Simulation summary

With r²SCAN, we obtain for a Ga atom (neighbours O at 1.80, 1.81 and 1.91 Å; nearest metal Zn at 2.76 Å; 1.65 Å from the defect) with the most spin in its sphere at an O vacancy (charge +1; the missing O was bonded to 1 Ga and 2 Zn; nearest metals Ga at 1.6 Å, Zn at 1.9 Å, Ga at 3.0 Å, Zn at 3.2 Å and Ga at 3.7 Å) in amorphous InGaZnO4 with a low mass density of 5.53 g cm⁻³ (remark: not checked against measurements; a learned potential made the glass; this method's Ga and In couplings were 30 to 70% too small in two measured radicals; the isotropic part lacks core polarization; this form is never the stable one in HSE06) a Ga-69 isotropic HFCC of 1260 MHz, a ⁶⁹Ga principal HFCC (smallest in magnitude) of 1196 MHz, a principal value of A(⁶⁹Ga) with the second-largest magnitude of 1198 MHz and a largest-magnitude principal component of the gallium-69 hyperfine interaction of 1384 MHz.
With r2SCAN on r2SCAN+rVV10 geometries, we obtain for an S atom (in CH3O3S; bonded to 3 O and C) of the adsorbed product of the step OH* + MeSO3H → O3SMe* + H2O on a-SiO2 (4.1 OH/nm²) (coverage 0.69 per nm²) (remark: one small patch, and a learned potential made the glass; the surface is metastable, as it has a lower form; the product may have lower forms) a ground-state QTAIM charge of S of 3.17 e, a final-state Bader charge of S, including the core-hole charge of 2.36 e and a ΔN_Bader of the adsorbate (core-hole state minus ground state, overestimates charge transfer) of 0.11.